DFT results

When Tutton's salt K2Fe(SO4)2·6H2O is calculated with r²SCAN+U shifted to the HSE06 gap, the static refractive index n(0) is 1.52, the ion-clamped dielectric constant is 2.30, the refractive index at 589 nm is 1.53, the long-wavelength refractive-index anisotropy is 0.014, the double refraction for 589 nm light is 0.014 and the Abbe no. is 74. When K2Fe(SO4)2·6H2O (P21/c) is measured, the refractive index is 1.476 (at 589 nm) and the size of the birefringence is 0.021 (monoclinic Tutton's salt, single crystal, at 589 nm). We ran r²SCAN shifted to the HSE06 gap on SmBi2O4I [P4/mmm] and found that its static refractive index n(0) is 2.42, its ion-clamped dielectric constant is 5.86, its refractive index at 589 nm is 2.58, its long-wavelength refractive-index anisotropy is 0.118, its double refraction for 589 nm light is 0.156 and its lowest photon energy with direct absorption coefficient α_dir ≥ 1 μm⁻¹ is 2.59 eV. When tetragonal B1 Li1 Si2 [P42/nmc] is calculated with r²SCAN shifted to the HSE06 gap, the static refractive index n(0) is 3.74, the ion-clamped dielectric constant is 14.0, the refractive index at 589 nm is 4.63, the long-wavelength refractive-index anisotropy is 0.260, the double refraction for 589 nm light is 0.488 and the lowest photon energy with direct absorption coefficient α_dir ≥ 1 μm⁻¹ is 2.12 eV. We ran r²SCAN+rVV10 shifted to the HSE06 gap on rhombohedral As2 Cs1 Pa1 [R-3m] and found that its static refractive index n(0) is 3.03, its ion-clamped dielectric constant is 9.19, its refractive index at 589 nm is 5.06, its long-wavelength refractive-index anisotropy is 0.582, its double refraction for 589 nm light is 2.374 and its lowest photon energy with direct absorption coefficient α_dir ≥ 1 μm⁻¹ is 1.94 eV. When rhombohedral Ba2 Bi1 Lu1 O6 [R-3] is calculated with r²SCAN shifted to the HSE06 gap, the static refractive index n(0) is 2.07, the ion-clamped dielectric constant is 4.28, the refractive index at 589 nm is 2.13, the long-wavelength refractive-index anisotropy is 0.011, the double refraction for 589 nm light is 0.011 and the Abbe no. is 20. When triclinic C9H14F6N3P [P-1] is calculated with r²SCAN+rVV10 shifted to the HSE06 gap, the static refractive index n(0) is 1.57, the ion-clamped dielectric constant is 2.46, the refractive index at 589 nm is 1.59, the long-wavelength refractive-index anisotropy is 0.069, the double refraction for 589 nm light is 0.075 and the Abbe no. is 50. When cubic Cl1 N1 Si2 Sr6 [Fm-3m] is calculated with r²SCAN+rVV10 shifted to the HSE06 gap, the static refractive index n(0) is 3.84, the ion-clamped dielectric constant is 14.7, the refractive index at 589 nm is 3.37, the lowest photon energy with direct absorption coefficient α_dir ≥ 1 μm⁻¹ is 0.48 eV, the calculated optical absorption onset relative to E_g is 0.01 eV and the lowest photon energy with direct absorption coefficient α_dir ≥ 10 μm⁻¹ is 1.00 eV. We ran r²SCAN shifted to the HSE06 gap on rhombohedral B6 Ba7 O18 Rh1 [R-3] and found that its static refractive index n(0) is 1.88, its ion-clamped dielectric constant is 3.52, its refractive index at 589 nm is 2.25, its long-wavelength refractive-index anisotropy is 0.103, its double refraction for 589 nm light is 0.843 and its lowest photon energy with direct absorption coefficient α_dir ≥ 1 μm⁻¹ is 2.01 eV. When triclinic C27H29NO6S [P1] is calculated with r²SCAN+rVV10 shifted to the HSE06 gap, the static refractive index n(0) is 1.71, the ion-clamped dielectric constant is 2.92, the refractive index at 589 nm is 1.74, the long-wavelength refractive-index anisotropy is 0.095, the double refraction for 589 nm light is 0.109 and the Abbe no. is 31. When C6H10CuLi2O11 [P-1] is calculated with r²SCAN+rVV10 shifted to the HSE06 gap, the static refractive index n(0) is 1.55, the ion-clamped dielectric constant is 2.40, the refractive index at 589 nm is 1.56, the long-wavelength refractive-index anisotropy is 0.199, the double refraction for 589 nm light is 0.210 and the Abbe no. is 61. We ran r²SCAN+rVV10 shifted to the HSE06 gap on LaCuTe2 [P21/c] and found that its static refractive index n(0) is 3.38, its ion-clamped dielectric constant is 11.4, its refractive index at 589 nm is 3.75, its long-wavelength refractive-index anisotropy is 0.065, its double refraction for 589 nm light is 0.760 and its lowest photon energy with direct absorption coefficient α_dir ≥ 1 μm⁻¹ is 1.20 eV. We ran r²SCAN shifted to the HSE06 gap on triclinic B6 Ba2 O12 Zn1 [P-1] and found that its static refractive index n(0) is 1.64, its ion-clamped dielectric constant is 2.71, its refractive index at 589 nm is 1.66, its long-wavelength refractive-index anisotropy is 0.085, its double refraction for 589 nm light is 0.088 and its Abbe no. is 69. We ran r²SCAN+U shifted to the HSE06 gap on tetragonal Co1 Cr1 Mg30 O32 [P4/mmm] and found that its static refractive index n(0) is 1.74, its ion-clamped dielectric constant is 3.03, its refractive index at 589 nm is 1.77, its long-wavelength refractive-index anisotropy is 0.008, its double refraction for 589 nm light is 0.021 and its lowest photon energy with direct absorption coefficient α_dir ≥ 1 μm⁻¹ is 2.57 eV. We ran r²SCAN shifted to the HSE06 gap on tetragonal Bi2 I1 O4 Sc1 [P4/mmm] and found that its static refractive index n(0) is 2.47, its ion-clamped dielectric constant is 6.09, its refractive index at 589 nm is 2.61, its long-wavelength refractive-index anisotropy is 0.020, its double refraction for 589 nm light is 0.019 and its lowest photon energy with direct absorption coefficient α_dir ≥ 1 μm⁻¹ is 2.95 eV. We ran r²SCAN shifted to the HSE06 gap on rhombohedral F4 H3 Tl1 [R-3c] and found that its static refractive index n(0) is 1.53, its ion-clamped dielectric constant is 2.35, its refractive index at 589 nm is 1.55, its long-wavelength refractive-index anisotropy is 0.020, its double refraction for 589 nm light is 0.018 and its Abbe no. is 43. We ran r²SCAN shifted to the HSE06 gap on orthorhombic In1 Li1 S1 Se1 [I212121] and found that its static refractive index n(0) is 2.25, its ion-clamped dielectric constant is 5.06, its refractive index at 589 nm is 2.38, its long-wavelength refractive-index anisotropy is 0.016, its double refraction for 589 nm light is 0.021 and its Abbe no. is 11.